DFT results

When the (101) surface of Fe5B2P (space group I4/mcm) (ending in Fe over B) is calculated with DFT-r2SCAN, the electron work function is 4.42 eV.